Simulation summary

* Ag2MgSiTe4 (space group I-42m), Mg vacancy, in the growth that favours it most: r2SCAN+rVV10 with HSE06 band edges (remark: further charges may be stable) defect formation energy of the +2 charge state for E_F at the valence band edge 1.88 eV, defect formation energy of the 0 charge state for E_F at the valence band edge 1.34 eV, defect formation energy of the -1 charge state for E_F at the valence band edge 1.44 eV, defect formation energy of the -2 charge state for E_F at the valence band edge 1.87 eV
* Cd3BeTe4 (space group I-42m), Ni at the Cd position, site 2a at 0 0 0, in the growth that favours it most: r2SCAN+rVV10 with HSE06 band edges defect formation energy of the +2 charge state for E_F at the valence band edge 1.74 eV, defect formation energy of the +1 charge state for E_F at the valence band edge 1.06 eV, defect formation energy of the 0 charge state for E_F at the valence band edge 0.90 eV, defect formation energy of the -1 charge state for E_F at the valence band edge 2.07 eV, defect formation energy of the -2 charge state for E_F at the valence band edge 4.49 eV